{"formula": "amorphous HfO₂ surface bearing 6.7 OH groups per nm²", "case": "dichlorobis(cyclopentadienyl)hafnium adsorbed, 1.19 nm² supercell", "xc": "rev-vdW-DF2//r2SCAN+rVV10", "remark": "not checked against measurements; one patch of a glass that a learned potential made", "molecular adsorption energy (negative if bound) [eV]": -1.17}
{"formula": "acetylacetone (enol) adsorbed on bare TiN(111), ending in Ti", "case": "coverage 1.08 per nm², reacted: split into C5H7O2 (on Ti) and H (on Ti), 1 O-H bond opened", "xc": "r2SCAN+rVV10", "remark": "this method missed its lab check; the slab's magnetism is unchecked; the slab's magnetism is probably much exaggerated; other products may be lower", "reactive adsorption energy E_ads vs. gas-phase adsorbate (more negative = stronger binding) [eV]": -7.08}
{"formula": "Si(100)-(2×1) with 0.5 ML NH₂ and 0.5 ML H (one of each on every dimer, NH₂ all on one side of the row)", "case": "band of the antisymmetric N-H stretch of NH2 bonded to Si (3 modes per cell) at the reacting site before the step N-H* + SiMe3(NMe2) → N-SiMe3* + HNMe2, cell area 1.2 nm²", "xc": "GGA-PBEsol", "remark": "not checked against measurements; rough, from few k-points", "infrared intensity per cell, sum of the two in-plane polarizations [km/mol]": 200}
{"formula": "a-SiO₂ with 4.1 Si-CH₃ groups/nm²", "case": "etch step (*O)3Si(CH3) + HF(g) → (*O)3SiF + CH4(g) (HF replacing CH3), Si site with initial Si-O bond lengths of 1.61, 1.64 and 1.66 Å and Si-C of 1.84 Å, cleavage of the 1.84 Å bond, 1.45 nm² surface cell", "xc": "RPBE//r2SCAN+rVV10", "remark": "not checked against measurements; one patch of a glass that a learned potential made; one site of one small amorphous model", "adsorption energy of the pre-reaction complex (negative if exothermic) [eV]": -0.22}
{"formula": "an isolated pair of neutral As and Pb atoms", "case": "lowest electronic state found, classical scattering by the repulsive part of the potential, As striking Pb at rest, by laboratory energy", "xc": "scalar-relativistic r2SCAN", "remark": "not checked against measurements", "nuclear stopping cross-section εn at an incident energy of 136 eV [eV Å²]": 267, "nuclear stopping cross-section εn at an incident energy of 408 eV [eV Å²]": 521, "nuclear stopping cross-section εn at an incident energy of 1362 eV [eV Å²]": 997, "nuclear stopping cross-section εn at an incident energy of 4085 eV [eV Å²]": 1640}
{"formula": "the second transition state in the aqueous cleavage of the Ge-O bond of Ge(OH)3-OGeH3 (a cluster model of GeO2) by HF2⁻", "case": "3 further explicit waters, etchant at 1 mol/L, associative path; at this point: H transfer", "xc": "B3LYP-D4/C-PCM", "interatomic distance r(Ge-O) for the bond to the departing group [angstrom]": 1.913, "magnitude of the imaginary frequency ν‡ [cm^-1]": 547}
{"formula": "GaAs", "sg": "F-43m", "case": "As vacancy at the antiphase boundary on (110), after sliding sideways from the ideal structure, charge +1", "xc": "PBEsol on rescaled r2SCAN geometries (VASP)", "remark": "not checked against measurements; the reference site may not be converged", "segregation energy at the site closest to the fault plane (negative = bound) [eV]": -0.750}
{"formula": "lutetium iridium silicide LuIrSi", "sg": "Pnma", "case": "at the r2SCAN equilibrium geometry, lattice constants ordered b < a < c", "xc": "HSE06 + Boltzmann transport with a constant mean free path", "remark": "not checked against measurements", "three-axis average of the transverse orbital MR at a field-mean free path product of 100 T nm [%]": 0.98, "three-axis average of the transverse orbital MR at a field-mean free path product of 1000 T nm [%]": 45, "orbital Δρ/ρ (B ∥ I, three-axis average, Bℓ = 100 T nm) [%]": 0.39, "orbital Δρ/ρ (B ∥ I, three-axis average, Bℓ = 1000 T nm) [%]": 9.2}
{"formula": "P42/nmc ZrO₂ containing 6.25 cation% La, 6.25 cation% Ga and compensating vacancies on 3.12% of O sites", "case": "fully relaxed, single Zr₂₈La₂Ga₂O₆₂ SQS", "xc": "r2SCAN+rVV10", "effective coordination number of lanthanum": 7.9, "mean bond distance of La to its bonded neighbours [angstrom]": 2.440, "effective coordination number of zirconium": 6.6, "mean bond distance of Zr to its bonded neighbours [angstrom]": 2.148, "effective coordination number of gallium": 4.0, "mean bond distance of Ga to its bonded neighbours [angstrom]": 1.879}
{"formula": "F on O's site in a stack of orthorhombic Hf0.5Zr0.5O2 between W(001) electrodes with 6.0 more O per nm²", "case": "1.9 Å from the outermost atomic plane of the electrode at interface 2, coordinated by 1 Hf and 2 W, 7.5×10¹³ cm⁻²", "xc": "r²SCAN", "remark": "one site in one model", "Bader electron transfer from the defect to the electrode": 0.49, "shortest bond length of the F atom, to Hf [angstrom]": 2.23, "Bader charge of the F atom [e]": -0.82}
{"formula": "Al adatom on a CsCl-type RhAl(100) surface whose outermost layer is aluminum", "case": "unreconstructed, termination with the lowest surface energy", "xc": "GGA-PBEsol", "remark": "not checked against measurements; this ideal face wouldn't be stable in equilibrium", "effective energy of formation at 300 °C with respect to the bulk stoichiometric crystal [eV]": 0.37}
{"formula": "aqueous conversion of [Zn(H2O)6]²⁺ (octahedral, singlet) to [Zn(H2O)5]²⁺ (trigonal bipyramidal, singlet)", "case": "reaction balanced with liquid water", "xc": "r2SCAN-D4/SMD//B3LYP-D4 with no outer waters", "remark": "not checked against measurements", "standard Gibbs energy change at 25 °C [kJ mol⁻¹]": 18.5}
{"formula": "amorphous Ga₂O₃", "case": "Ga atom (bonded to 5 O; to 4 O without the defect; 3.90 Å from the defect) at an O vacancy (charge +2; the missing O was bonded to 3 Ga; nearest metals Ga at 2.1 Å, Ga at 2.4 Å, Ga at 3.0 Å, Ga at 3.2 Å and Ga at 3.5 Å)", "xc": "r²SCAN", "remark": "such values missed their lab check; a learned potential made the glass; the structure isn't a minimum in HSE06; includes a lasting rearrangement of the glass", "NQCC C_Q for Ga-71 [MHz]": 31.9, "EFG tensor asymmetry": 0.25}
{"formula": "GaN(0001) with 3/4 ML of F (1 ML = one per top-layer Ga atom)", "case": "surface N atom (bonded to 4 Ga; 2.3 Å below the surface's top heavy atom; one of 7 alike)", "xc": "r2SCAN ΔSCF on r2SCAN+rVV10 geometries", "remark": "its lab check passed, but had no case like this; the slab has an unscreened polarization field", "vacuum-referenced N 1s core-level binding energy calibrated against one experimental peak [eV]": 404.20, "relaxation contribution to the N 1s chemical shift with respect to the substrate peak [eV]": -0.02}
{"formula": "Ru(0001)-p(2×2)-O (θ = 1/4, hcp sites)", "case": "O atom (in CO; bonded to C) of reacted W(CO)6 (split into C5O5W (on Ru) and CO (on Ru)), adsorbed at an areal density of 0.99/nm²", "xc": "r2SCAN on r2SCAN+rVV10 geometries", "remark": "other products may be lower", "Bader atomic charge q(O) in the electronic ground state [e]": -1.14, "final-state Bader charge of O, including the core-hole charge [e]": -0.72, "adsorbate's uptake of Bader electrons in response to core ionisation (overstates the charge transfer)": 0.98}
{"formula": "bare (0001) face of cobalt", "case": "reaction [C2H3O2]* + MoO2Cl2 → Cl* + [C2H3O2]MoO2Cl* at a full inhibitor layer of acetic acid (bound by AcOH → C2H3O2* + ½ H2; 6.8 per nm²), less one molecule per cell,, cell footprint 1.47 nm², gas pressure set to 10 Pa", "xc": "transition-state theory on optB88-vdW//r2SCAN+rVV10", "remark": "not checked against measurements; a lower path may exist; from a constrained structure, not a true saddle; the top may be a constrained point on the way into the layer; with estimated vibrations", "log10 of the rate constant from the adsorbed state in s⁻¹ at 400 °C": 8.4}
{"formula": "gas-phase dissociative ionization e⁻ + tBu-amd → CH3C(N)NC(CH3)3 + tBu⁺ + 2 e⁻", "case": "parent molecule: the neutral radical of the N,N'-di-tert-butylacetamidinato ligand", "xc": "PBE0-D3(BJ)//ωB97X-D3(BJ)", "remark": "not checked against measurements", "0 K thermochemical threshold energy [eV]": 9.41}
{"formula": "aqueous reaction Si(OH)2(OSiH3)(CH(CH3)2) + HF → SiF(OH)2(CH(CH3)2) + SiH3(OH)", "case": "1 molar in pure water, molecules treated as undissociated, explicit solvent omitted", "xc": "PBE0-D3(BJ)/SMD//B3LYP-D4", "remark": "checked against only a few measurements; the continuum hydrates HF too weakly", "Gibbs free energy of reaction at 25 °C [kJ mol⁻¹]": -29.5}
{"formula": "amorphous InGaZnO₄", "case": "Ga atom (neighbours O at 1.81, 1.81 and 1.84 Å; nearest metal Ga at 2.99 Å; 1.78 Å from the defect) at an O vacancy (charge +1; the missing O was bonded to 2 Ga and 1 Zn; nearest metals Ga at 1.7 Å, Ga at 1.8 Å, Zn at 2.0 Å, In at 3.7 Å and Zn at 3.8 Å)", "xc": "LAK on r2SCAN geometries", "remark": "not checked against measurements; a learned potential made the glass; the isotropic part lacks core polarization; this form is never the stable one in HSE06", "isotropic hyperfine parameter for ⁶⁹Ga [MHz]": 739, "⁶⁹Ga hyperfine tensor principal component with the smallest absolute value [MHz]": 696, "principal value of A(⁶⁹Ga) with the second-largest magnitude [MHz]": 698, "largest-magnitude ⁶⁹Ga A-tensor principal component [MHz]": 822}
{"formula": "wurtzite AlN with Sc on 8.33% of the cation sites", "case": "(0001) film at -2% biaxial strain, one quasi-random Al44Sc4N48 cell, uniform polarization reversal through the layered hexagonal structure", "xc": "HSE06 on r2SCAN+rVV10 geometries", "remark": "not checked against measurements", "transition-state energy for polarization switching, relative to the initial polar state [meV per formula unit]": 542.9}
{"formula": "4-atom Cu cluster adsorbed on H-passivated Ge(100)-2×1, one H bonded to every dimer atom", "case": "lowest-lying isomer found, unreacted with the support", "xc": "r2SCAN+rVV10", "remark": "this method missed its lab check; may include a change of the surface itself; rests on an intact structure that is metastable against reacting with the surface; the flat form isn't level", "energy per atom above the bulk-metal reference [eV]": 1.44, "per-atom atomisation energy of the adsorbed cluster into gas-phase atoms, leaving the clean slab [eV]": 2.70, "E_frag (2 + 2 atoms, fragments adsorbed) [eV]": 1.13}
{"formula": "monoclinic (P21/c) HfO2 with Mo on 12.5% of the cation sites and compensating vacancies on 6.25% of the cation sites", "case": "stress-free, one quasi-random Hf26Mo4O64 cell", "xc": "r2SCAN+rVV10", "β [degrees]": 98.9, "cell volume normalized per cation site [Å^3]": 33.99}
{"formula": "gaseous ReI4", "xc": "ωB97M(2)//PBE0-D3(BJ)", "remark": "a ground state's spin is unsure", "energy of the doublet relative to the quartet [kJ/mol]": 2.8}
{"formula": "gas-phase dissociative electron attachment e⁻ + EtCp → C5H4⁻ (SMILES [C]1C=CC=C1) + C2H5", "case": "parent molecule: ethylcyclopentadienyl radical", "xc": "r2SCAN-D4//ωB97X-D3(BJ)", "remark": "not checked against measurements", "0 K thermochemical threshold energy [eV]": 2.44}
{"formula": "scission of SiH₂F* into SiH₂* and F* on the (011) face of IrSi terminated by Si (axes b < a < c)", "xc": "optB88-vdW//rev-vdW-DF2", "remark": "not checked against measurements", "reaction energy at infinite separation of the adsorbed species [eV]": -0.33}
{"formula": "tungsten", "sg": "Im3̄m", "case": "substitutional Cr on the W site at the 1/2⟨111⟩ screw dislocation, b = 1/2⟨111⟩, ξ ∥ ⟨111⟩, defect repeated periodically every 8.2 Å along the line", "xc": "GGA-PBEsol", "Cr nearest-neighbour distance in bulk [angstrom]": 2.7, "Löwdin partial charge of Cr in bulk material [e]": 0.35}
{"formula": "gas-phase dissociation AlMe2(nBu) → AlMe(nBu) + CH3", "xc": "r2SCAN-D4//ωB97X-D3(BJ)", "remark": "not checked against measurements", "bond dissociation energy at 0 K [eV]": 3.26}
{"formula": "fcc Ir(111) / ~5 Å melt-quenched TaN / fcc Ir(111) junction", "case": "mean of 3 small samples, listed from the bottom up, close-packed rows parallel, the two leads twinned", "xc": "r2SCAN + Landauer transport", "remark": "this method missed its lab check on sharp joins of pure metals; a learned potential made the glass", "RA [fΩ m²]": 4.58}
{"formula": "amorphous In-Zn oxide (In:Zn = 1:2)", "case": "O atom (bonded to 1 In and 3 Zn; 2.94 Å from the defect) at an O vacancy holding one H (charge +1; as H on metal; the missing O was bonded to 3 In and 1 Zn; nearest metals Zn at 2.1 Å, In at 2.1 Å, In at 2.6 Å, In at 3.1 Å and In at 3.2 Å)", "xc": "LAK on r2SCAN geometries", "remark": "such values missed their lab check; a learned potential made the glass", "nuclear quadrupole coupling constant C_Q of ¹⁷O [MHz]": 0.89}
{"formula": "rhodium", "case": "In_Rh–Vac_Rh center, most stable configuration on the diffusion path", "xc": "GGA-PBEsol", "remark": "this method missed its lab check", "P_min, lowest principal value of the elastic dipole tensor Pij (P > 0 for expansion) [eV]": -1.2, "intermediate eigenvalue of the elastic dipole tensor (positive for lattice expansion) [eV]": 1.4, "highest principal component of the elastic dipole tensor, P_max (positive for expansion of the host) [eV]": 2.8}
{"formula": "wurtzite Al₀.₆₇Sc₀.₃₃N with 16.7% Y on the cation sublattice", "case": "(0001) film, εxx = εyy = +3%, single SQS cell (Al₂₄Sc₁₆Y₈N₄₈)", "xc": "r²SCAN", "remark": "not checked against measurements", "open-circuit LA velocity along c, vL^D [km/s]": 7.62}
{"formula": "aqueous conversion of [Zr(C2H3O2)(OH)3(H2O)2] (distorted octahedral, singlet, ligand bound by 1 carboxyl O) to [Zr(C2H3O2)(OH)3(H2O)2] (pentagonal bipyramidal, singlet, ligand bound by 2 carboxyl O)", "case": "ligand, in any protonation state: acetate", "xc": "PBE0-D3(BJ)/SMD//B3LYP-D4 with no outer waters", "remark": "not checked against measurements", "standard Gibbs energy change at 25 °C [kJ mol⁻¹]": 14.6}